{"compound": "CaCd₂As₂(0001)/SrMg₂As₂(0001) heterojunction", "method": "r2SCAN+rVV10 with HSE06 band edges", "VBO (CaCd₂As₂ − SrMg₂As₂) [eV]": 0.597, "CBO (CaCd₂As₂ − SrMg₂As₂) [eV]": -0.356}
{"compound": "Sr₃P₂O₈(01-12)/Ba₂ZnSb₂(011) heterojunction", "method": "r2SCAN+rVV10 with HSE06 band edges", "VBO (Sr₃P₂O₈ − Ba₂ZnSb₂) [eV]": -4.75, "CBO (Sr₃P₂O₈ − Ba₂ZnSb₂) [eV]": 2.17}
{"compound": "K₂SiF₆(111)/BaNiO₃(10-10) heterojunction", "method": "r2SCAN+rVV10 with HSE06 band edges", "VBO (K₂SiF₆ − BaNiO₃) [eV]": -4.09, "CBO (K₂SiF₆ − BaNiO₃) [eV]": 2.91}
{"compound": "SnS(100)/rhombohedral Ga₂O₃(10-11) heterojunction", "method": "r2SCAN+rVV10 with HSE06 band edges", "VBO (SnS − Ga₂O₃) [eV]": 3.24, "CBO (SnS − Ga₂O₃) [eV]": -0.170}